formula; space group; theory; result; observed
1T-palladium diselenide; -; optB86b-vdW; "D_calc 7.37 g/cc; E_hull (compound itself excluded from the hull) -61 meV/atom; D(E_F) 0.44 per eV per atom"; PdSe2 (distorted pyrite-type orthorhombic, Pbca): density = 6.77 g/cm³
Ag2HgGeSe2S2; C2; r2SCAN meta-GGA; "D_calc 5.99 g/cc; E_hull (compound itself excluded from the hull) 12 meV/atom; cohesive energy 2.90 eV per atom"; -
MnPt12Sn3; P4/mmm; r2SCAN meta-GGA; "D_calc 17.88 g/cc; E_hull (compound itself excluded from the hull) 5 meV/atom; cohesive energy 5.49 eV per atom; D(E_F) 0.50 per eV per atom"; -
La3MnFeS7; P6_3, no. 173; r2SCAN meta-GGA; "D_calc 4.55 g/cc; E_hull (compound itself excluded from the hull) -11 meV/atom; cohesive energy 5.25 eV per atom"; -
ullmannite-type PdSbTe; -; r2SCAN+rVV10; "D_calc 8.28 g/cc; E_hull (compound itself excluded from the hull) -34 meV/atom; cohesive energy 3.61 eV per atom; D(E_F) 0.44 per eV per atom"; -
La3Si6N11; P4bm, no. 100; r2SCAN meta-GGA; "D_calc 4.87 g/cc; E_hull (compound itself excluded from the hull) -29 meV/atom; cohesive energy 6.15 eV per atom"; -
La3Mn4Sn4; Immm; r2SCAN meta-GGA; "D_calc 6.76 g/cc; E_hull (compound itself excluded from the hull) -12 meV/atom; cohesive energy 3.99 eV per atom; D(E_F) 0.49 per eV per atom"; -
La3Co2Sn7; Cmmm, no. 65; r2SCAN meta-GGA; "D_calc 7.64 g/cc; E_hull (compound itself excluded from the hull) 4 meV/atom; cohesive energy 4.22 eV per atom; D(E_F) 0.60 per eV per atom"; -
CuAl2-type Ta2Ni; -; r2SCAN meta-GGA; "D_calc 15.09 g/cc; E_hull (compound itself excluded from the hull) -58 meV/atom; cohesive energy 7.06 eV per atom; D(E_F) 0.84 per eV per atom"; -
La3Pt4In7; C2/m, no. 12; r2SCAN meta-GGA; "D_calc 10.24 g/cc; E_hull (compound itself excluded from the hull) 10 meV/atom; cohesive energy 4.55 eV per atom; D(E_F) 0.49 per eV per atom"; -
Mg4ZnSe5; R3m, no. 160; r2SCAN meta-GGA; "D_calc 3.62 g/cc; E_hull (compound itself excluded from the hull) 14 meV/atom; cohesive energy 3.43 eV per atom"; -
NaSc2S3; P6_3/mmc, no. 194; r2SCAN meta-GGA; "D_calc 3.00 g/cc; E_hull (compound itself excluded from the hull) 16 meV/atom; cohesive energy 5.03 eV per atom; D(E_F) 0.28 per eV per atom"; -
HoFe3Ge2; P6_3/mmc, no. 194; r2SCAN meta-GGA; "D_calc 8.41 g/cc; E_hull (compound itself excluded from the hull) 20 meV/atom; D(E_F) 0.58 per eV per atom"; -
Cu5O2(AsO4)2; P-1, no. 2; r2SCAN+U; "D_calc 5.30 g/cc; E_hull (compound itself excluded from the hull) 8 meV/atom"; -
ZnGa4As4S; R3m, no. 160; r2SCAN meta-GGA; "D_calc 5.05 g/cc; E_hull (compound itself excluded from the hull) 23 meV/atom; cohesive energy 3.25 eV per atom"; -
BaSr4O5; C2/m; r2SCAN meta-GGA; "D_calc 5.24 g/cc; E_hull (compound itself excluded from the hull) 17 meV/atom; cohesive energy 5.26 eV per atom"; -